First-principles data

At the PET-MAD-S 1.6 (machine-learned potential) level, TiRuRhSn [F-43m] shows a frequency of the lowest Γ-point optical mode (negative values denote imaginary frequencies) of 161.6 cm-1. At the PBEsol level, TaNb3AsN3 [Pmm2] shows a frequency of the lowest Γ-point optical mode (negative values denote imaginary frequencies) of 60.73 cm-1. At the PBEsol level, HfTaN2 [P-3m1] shows a volume of 11.2 Å³/atom. According to HSE06, Tl2HSeBr [P2_1/m] (+1.2% biaxial strain parallel to (001)) has a theoretical lowest direct bandgap of 2.275 eV. According to BEEF-vdW, In3Ge [I4/mmm] (on the lattice of In3Sn) (remark: doubtful) has a N(E) within ~0.2 eV of EF of 0.529 states/eV per atom. According to MACE-MPA-0+D3(BJ) (machine-learned potential), BeCdGeS2O2 [C2] has a G_Hill of 33.93 GPa, a Hill Young's modulus EH of 88.54 GPa, a highest Γ-point phonon frequency of the simulation cell of 749.4 cm-1, an alloy formation enthalpy from the I-4 parent compounds BeCdGeO4 and BeCdGeS4 of 36.42 meV/atom, a ν (Hill average) of 0.305 and a longitudinal sound speed in the polycrystalline material of 5.226 km s⁻¹. According to HSE06, ZnSnO3 [Amm2] has a unit cell dimension a of 3.203 Å, a lattice parameter b of 5.862 Å, a unit cell dimension c of 8.911 Å, a ρ of 4.607 g/cm^3, an average nearest-neighbor distance ⟨dNN⟩ of 1.959 Å and a mean separation ⟨d⟩ between zinc and its 5 closest neighbors of 2.069 Å. At the HISS level, In5N2AsSb2 [Cm] shows a volume of 23.9 Å³/atom.